Calculated properties

PBEsol gives Al5 Cu3 Ni2 (P4/mmm) a N(E) within ~0.2 eV of EF of 0.226 states/eV per atom.